MS-PBEl gives the calcium lanthanum selenide Ca₂LaSe₃ (space group Immm) a formation energy from the elements of -2.0 eV atom⁻¹.